Simulation summary

Formula & Space group & Theory & Remark & KMgF$_{3}$–KCaF$_{3}$ mixing energy (Pm$\bar{3}$m endmembers as reference) [meV per atom] \\
\hline
cubic MgCaK$_{2}$F$_{6}$ & Fm$\bar{3}$m & DFT-LDA & doubtful: it includes the strain energy of another functional's geometry & -3.447 \\